First-principles data

formula  symmetry  theory  remark  result
CoMn2Br6  Pnnm  HSE06  -  calculated smallest valence-to-conduction band separation at the same k-point 3.17 eV
Ga4VO8  #12  r2SCAN+U  -  calculated smallest valence-to-conduction band separation at the same k-point 1.54 eV; calculated energy gap including spin-orbit interaction 1.51 eV
LiO3  #102  r2SCAN+rVV10  -  calculated smallest valence-to-conduction band separation at the same k-point 1.40 eV
Zn6Fe10S21  #1  HSE06  -  calculated smallest valence-to-conduction band separation at the same k-point 1.34 eV
MgIn2GeN4  #121  HSE06  -  calculated smallest valence-to-conduction band separation at the same k-point 1.95 eV
BaAu3GaS4  C2/m  r2SCAN  -  calculated smallest valence-to-conduction band separation at the same k-point 2.03 eV
FeScO3  #62  HSE06  -  calculated smallest valence-to-conduction band separation at the same k-point 3.56 eV
Na5Nd3Bi2O10  #2  HSE06  4f levels left out  calculated smallest valence-to-conduction band separation at the same k-point 3.70 eV; calculated energy gap including spin-orbit interaction 3.32 eV